DFT results

Formula; Case; Functional; Remark; Result
an O vacancy near the interface of SiO2 on Si(001) (model 3); 1.8 Å into the amorphous SiO2 from interface 1, at a site bonded to 2 Si; r2SCAN meta-GGA; "one site in one model; shallow levels aren't counted"; stable charge across the gap of Si 0.00 e
Si-terminated Mo₃Si(110) with one Mo atom 0.6 Å below the surface replaced by Pd; -; BEEF-vdW on rescaled rev-vdW-DF2 geometries; the same calculation in rev-vdW-DF2 missed its lab check on pure metals; "substitution energy (Pd taken from solid Pd, Mo returned to solid Mo) -0.11 eV; segregation energy (from the like site 4.1 Å deep, negative if this site is favored) -1.45 eV"